First-principles data

orthorhombic SrPb3Se4 in Cmmm by GGA-PBEsol => Debye temperature from elastic wave velocities 209.7 K
tetragonal Ca3ZnN2O in P4/mmm by GGA-PBEsol => Debye temperature from elastic wave velocities 523.7 K
monoclinic Sr2BaCaMg2P2As2 in Cm by PET-OMat-S (machine-learned potential) => Debye temperature from elastic wave velocities 278.8 K
rhombohedral RbScSe2 in R-3m by vdW-DF => Debye temperature from elastic wave velocities 265.8 K
tetragonal FeZn3Te4 in P-42m by r2SCAN meta-GGA => Debye temperature from elastic wave velocities 216.1 K
orthorhombic Ga4BSb5 in Imm2 by GGA-PBEsol => Debye temperature from elastic wave velocities 277.6 K
C2SiGe3 in Cm by PET-OMAD-S (machine-learned potential) => Debye temperature from elastic wave velocities 476.1 K
InGa2Al3As4Bi2 in Cm by MACE-MPA-0 (machine-learned potential) => Debye temperature from elastic wave velocities 220.8 K
monoclinic BaGeS2 in Pm by GGA-PBEsol => Debye temperature from elastic wave velocities 263.4 K
tetragonal CsKCa2Sb2 in P4mm by GGA-PBEsol => Debye temperature from elastic wave velocities 153.3 K
cubic Y4AsN3 in Pm-3m by GGA-PBEsol => Debye temperature from elastic wave velocities 521.4 K
orthorhombic ZnLi2SiS4 in Pmn21 by GGA-PBEsol => Debye temperature from elastic wave velocities 343.4 K
tetragonal TaNbMoRh in P4mm by GGA-PBEsol => Debye temperature from elastic wave velocities 343.8 K
tetragonal Ba2SrMgO in P4/mmm by SevenNet-0 (machine-learned potential) => Debye temperature from elastic wave velocities 190.9 K
tetragonal ZrPtPd2 in P4/mmm by HSE06 hybrid DFT => Debye temperature from elastic wave velocities 359.1 K
cubic Mg2ScAu in F-43m by GGA-PBEsol => Debye temperature from elastic wave velocities 299.3 K
hexagonal RbTaSe2 in P-6m2 by GGA-PBEsol => Debye temperature from elastic wave velocities 260.4 K
trigonal SrNiSO6 in P312 by DFT-LDA => Debye temperature from elastic wave velocities 574.5 K
orthorhombic BAl2N3 in Cmc21 by PET-OMAD-S (machine-learned potential) => Debye temperature from elastic wave velocities 1061 K
CsAuS in Cmcm by r2SCAN meta-GGA => Debye temperature from elastic wave velocities 110.0 K
monoclinic MgNi2O3 in C2/m by r2SCAN meta-GGA => Debye temperature from elastic wave velocities 701.8 K
triclinic BaPtS6 in P-1 by GGA-PBEsol => Debye temperature from elastic wave velocities 178.8 K
trigonal BGa3P3Sb in P3m1 by GGA-PBEsol => Debye temperature from elastic wave velocities 344.7 K
orthorhombic Ga3SeP2 in Immm by GGA-PBEsol => Debye temperature from elastic wave velocities 389.3 K
Ga2AlBSb4 in P3m1 by DFT-LDA => Debye temperature from elastic wave velocities 294.7 K
orthorhombic Hf3MoC4 in Cmmm by HSE06 hybrid DFT => Debye temperature from elastic wave velocities 607.9 K
orthorhombic TaCo2B4 in Immm by GGA-PBEsol => Debye temperature from elastic wave velocities 750.5 K
hexagonal Ra2SrBr6 in P-62m by GGA-PBEsol => Debye temperature from elastic wave velocities 163.1 K
Ba2SrO3 in Immm by GGA-PBEsol => Debye temperature from elastic wave velocities 331.9 K
triclinic Sr4HfGe3O12 in P-1 by GGA-PBEsol => Debye temperature from elastic wave velocities 510.1 K
CuPt-ordered GaAlAs2 in R3m by GGA-PBEsol => Debye temperature from elastic wave velocities 341.0 K
Ga3AlP2Sb2 in Pmm2 by optPBE-vdW => Debye temperature from elastic wave velocities 319.0 K